HSE06 hybrid DFT run on wurtzite gallium nitride, defect pair of a Mn atom occupying a Ga lattice site and a P atom occupying a N lattice site, charge 0, spin 2, about C3v symmetry, nucleus: Ga with 4 N at 1.94 to 2.01 Å, 4.65 Å from the atom with the most spin finished: ⁶⁹Ga quadrupolar coupling constant CQ = 12.3 MHz, η_EFG = 0.00, ∫(ρ↑ − ρ↓) dV over the atom's Voronoi cell = 0.002 electrons, spin-up minus spin-down s occupation in the atom's PAW sphere = 0.001 electrons, integrated p spin density inside the atomic PAW sphere = 0.001 electrons